DFT results

A surface Si atom (bonded to 4 O; 2.2 Å below the adsorbate-free surface's top heavy atom) beside reacted hexafluorobutadiene (split into C5H3F5 (with CH3 from the slab, with no bond to the surface) and F (on Si)) on amorphous SiO2 with 4.1 Si-CH3 per nm² (coverage 0.69 per nm²) was studied in HSE06 ΔSCF on r2SCAN+rVV10 geometries (remark: its lab check passed, but had no case like this; one small patch, and a learned potential made the glass; other products may be lower), where its core-level Si 2p3/2 binding energy (from the vacuum level of the adsorbate-free surface, calibrated to one measured line) equals 108.23 eV and its core-level Si 2p3/2 binding-energy shift (relative to the substrate's own line) equals 0.13 eV.

A Si atom (in C6H16NSi; bonded to 2 H and N, and to Si of the surface) of reacted SiH3(NiPr2) (split into C6H16NSi (on Si) and H (on Si)) on clean Si(100)-p(2×2) surface with asymmetric dimers (coverage 0.85 per nm²) was studied in r2SCAN ΔSCF on r2SCAN+rVV10 geometries (remark: its lab check passed, but had no case like this; other products may be lower), where its core-level Si 2p3/2 binding energy (from the vacuum level of the adsorbate-free surface, calibrated to one measured line) equals 106.08 eV, its core-level Si 2p3/2 binding-energy shift (relative to the substrate's own line) equals 1.83 eV, its initial-state part of the Si 2p3/2 shift (relative to the substrate's own line) equals 1.09 eV and its final-state (screening) part of the Si 2p3/2 shift (relative to the substrate's own line) equals 0.74 eV.